DFT results

rhombohedral Pb₂ZrHfO₆ (R3m, rhombohedral), uniaxial strain ∥ [0001]: +1.6%, transverse dimensions constant by WC => hole conductivity effective mass (directional harmonic mean) 0.954 m_e
beta-Cu₂HgI₄ (I4̄2m, tetragonal), uniaxial strain ∥ [110]: +2.4% by PBE => hole conductivity effective mass (directional harmonic mean) 0.489 m_e, E_strained − E_unstrained 1.569 meV/atom, uniaxial stress (tension positive) 0.627 GPa